Calculated properties

When orthorhombic Ca₂Pd₃PtAs₃ (Imm2) is calculated with PBEsol, at 300 K with vibrations, the PBEsol volume at 300 K including vibrational effects is 19.49 Å3/atom.

When hexagonal PbTaS₂ (P6̄m2) is calculated with optB86b-vdW, the ρ is 9.15 g cm⁻³ and the D(E_F) is 0.29 per eV per atom.

We ran r2SCAN+rVV10 on Pb2SnF6 (Cmcm) and found that its total magnetic moment per atom is 0.00 μ_B/atom.

When RhZn2 (Cmcm) is calculated with r2SCAN meta-GGA, the total magnetic moment per atom is 0.00 μ_B/atom.